| Formula | Space group | Case | Theory | Remark | Result |
|---|---|---|---|---|---|
| layer of atomic nitrogen on the (101̄0) surface of ruthenium | - | 4.3 N atoms/nm² | RPBE on rescaled rev-vdW-DF2 geometries | the same calculation in rev-vdW-DF2 missed its lab check on pure metals | average binding energy per N with μ_N = E(NH₃, g) − (3/2) E(H₂, g), negative if exothermic 0.49 eV |
| reaction cyclo[CCCCHCHCH]* → CCHCHCHCC* on Si-terminated tetragonal WSi2(112) precovered with 14.5 Si per nm² | - | 1.24 nm² cell | RPBE//rev-vdW-DF2 | not checked against measurements; the surface itself rearranges; the layer rearranges into a lower form than its reference; the layer rearranges into a higher form than its reference, and a lower one may exist; the search may have missed a lower arrangement of the layer | ΔE_rxn (species adsorbed separately) 1.25 eV |
| N2 adsorbed on Ir(100) | - | - | optB88-vdW//rev-vdW-DF2 | the same calculation in rev-vdW-DF2 missed its lab check on binding energies | harmonic Gibbs free energy of adsorption at 10 Pa and 200 °C 0.41 eV; harmonic Gibbs free energy of adsorption at 10 Pa and 300 °C 0.63 eV; harmonic Gibbs free energy of adsorption at 10 Pa and 400 °C 0.85 eV |
| otherwise clean silicon (001)-(2×1) surface | - | reaction SnH3* → SnH2* + H* (decomposition of an adsorbed fragment; the group's H moves to a surface Si atom that is three or more bonds from its site, and its Sn atom bonds to a surface Si atom that is two bonds from its site) at the two atoms of one dimer (Si-SnH3 and Si-H), 2.36 nm² cell | RPBE//r2SCAN+rVV10 | r2SCAN+rVV10 missed its lab check on barriers; a state with two lone dangling bonds may have a lower, spin-polarized form | activation energy E_a 0.36 eV; backward reaction barrier 1.13 eV |
| 4H-silicon carbide | - | Oᵢ–F_C, 4H polytype, charge 0, Cs symmetry, atom: the defect's O, with 2 Si as neighbours | r²SCAN | - | Si-O-Si angle 147 degrees |
| monoclinic hafnium oxide | - | W_Hf–Al_Hf, in its lowest form at each charge | DD-r2SCAN | its two charges lie on unlike sites or axes; not checked against measurements | acceptor ionization energy (0/-1) 4.20 eV; dε(0/-1)/dP, referenced to the VBM 19 meV/GPa; rate of change with pressure of E_C − E_T for the (0/-1) level -12 meV/GPa |
| SiH₂CH₃ on Me-amd-precovered Co/Si-terminated CoSi(100) (3.2 Me-amd/nm²) | - | 1.56 nm² cell, Me-amd: N,N'-dimethylacetamidinate | rev-vdW-DF2 | this method missed its lab check on clean surfaces; the layer has a lower arrangement that the search missed; the clean surface's cell may differ in width | ΔΔE_ads vs. clean surface (positive = weaker binding) 0.94 eV |
| CH₃-functionalized amorphous SiO₂ (4.1 Si-CH₃ per nm²) | - | one impact of a neutral 25 eV H atom, incident along the normal, on a line that passes 0.98 Å from H 1.2 Å above the top and 1.54 Å from H 1.4 Å above the top, slab at 0 K | r2SCAN molecular dynamics | one trajectory, not a mean; a learned potential made the glass | minimum over time of the distance from the projectile to the nearest C atom 1.65 angstrom; minimum over time of the distance from the projectile to the nearest H atom 0.99 angstrom; minimum over time of the distance from the projectile to the nearest O atom 0.81 angstrom; minimum over time of the distance from the projectile to the nearest Si atom 0.97 angstrom; maximum recoil energy of any O target atom 0.38 eV; maximum recoil energy of any Si target atom 0.42 eV |
| a Si dangling bond (backed by three Si) near the interface of HfO2 on Si(001) | - | 0.6 Å into the Si from interface 1, the upper (001) face of Si against HfO2, total charge 0, reaction: Si-H → bare Si + H on a nearby anion | r²SCAN | one path at one site in one model; the end is hardly a minimum; only H's modes are counted; the same calculation in HSE06 missed its lab check | change in forward barrier height due to zero-point energy, for hydrogen -0.078 eV; zero-point vibrational energy (ZPVE) correction to the forward barrier height, deuterium case -0.055 eV; ZPE correction to the reverse activation energy (H) -0.097 eV; ΔZPE‡_rev (D) -0.068 eV; ZPE correction to the reaction energy (H) 0.019 eV; ΔZPE of reaction for D 0.014 eV |
| zinc-blende GaAs | F-43m | Bi on Ga's site, charge +2, atom: As with 3 Ga at 2.48 Å and 1 Bi at 2.70 Å, 2.7 Å from the defect | r²SCAN | - | ground-state Bader charge of As -0.54 e; change in As Bader charge relative to the perfect crystal 0.13 e |
| silicon-rich hydrogenated amorphous silicon nitride (SiN:H) with 13% H (modelled as Si52N56H16) | - | reaction Si-Si + H2 → Si-H + H-Si of one molecule with one Si-Si bond, at one 2.37 Å bond picked as typical, with the attacked Si bonded to 2 N and 2 Si, and the leaving Si to 1 H, 2 N and 1 Si at angles of 100°, 114° and 119° to the bond, with the molecule beside it, before it reacts | r2SCAN+rVV10 | the glass is a bond-switching model | Bader effective charge of the Si being attacked 1.56 e; leaving Si Bader charge 2.04 e; atoms-in-molecules (AIM) net charge of the molecule's attacking hydrogen 0.02 e; Bader charge of the transferred hydrogen -0.04 e |
| gaseous ScCl3(PH3) | - | name: trichloro(phosphine)scandium | binary-encounter-Bethe (BEB) theory on G0W0 levels//ωB97X-D3(BJ) | not checked against measurements | electron-impact TICS at 12 eV 0.265 Å²; electron-impact TICS at 15 eV 3.12 Å²; electron-impact TICS at 20 eV 7.85 Å²; electron-impact TICS at 30 eV 13.9 Å²; electron-impact TICS at 50 eV 18.2 Å²; electron-impact TICS at 70 eV 18.7 Å² |
| zirconium silicate (ZrSiO₄) | I4₁/amd | V_Zr, charge -1, spin 1/2, about C1 symmetry, nucleus: O with 1 Si at 1.63 Å and 2 Zr at 2.13 to 2.34 Å, 2.76 Å from the atom with the most spin | PBEsol on HSE06 geometries | this charge is never the stable one; the state is in doubt | ¹⁷O isotropic hyperfine coupling constant -4.33 MHz; uniaxial hyperfine constant b of the oxygen-17 nucleus (A∥ = a + 2b) -7.92 MHz; spin density integrated over the atom's Voronoi cell 0.048 electrons |
| silicon on the hafnium site near the interface of a-HfO₂ on a-In₃GaZn₂O₈ | - | 0.2 Å into the amorphous In3GaZn2O8 from interface 1, at a site bonded to 6 O | r²SCAN | one site in one model; one charge is only metastable; the glass itself may hold the carrier; includes a wider rearrangement of the stack; the same calculation in HSE06 missed its lab check | (+1/0) charge transition level above the VBM of amorphous In₃GaZn₂O₈ -0.40 eV |
| a-InGaZnO (In:Ga:Zn = 2:1:2) | - | O atom (neighbours Zn at 2.09 Å (which has 4 O), In at 2.22 Å (5 O), In at 2.23 Å (5 O), In at 2.34 Å (7 O)), defect-free, quenched sample 5, 1 eV broadening, energy scale calibrated to ZnO's measured peak | r2SCAN with half a core hole | not checked against measurements; a learned potential made the glass | O K-edge absorption cross section at the 1st of 3 peaks 1.31 Mb; σ_peak (O K-edge, 2nd of 3 peaks) 0.87 Mb; absolute height of the 3rd of 3 oxygen K-edge absorption peaks 0.71 Mb |
| scandium trialuminide (Al₃Sc) | Pm3̄m | Br bound to the Sc vacancy, Br next to 12 Al, including the vacancy's formation, Br taken from HBr with release of H2, removed Sc referred to the pure element | RPBE on rescaled r2SCAN geometries | not checked against measurements | solution energy without ZPE correction 4.46 eV; dissolution energy with r2SCAN zero-point correction 4.46 eV |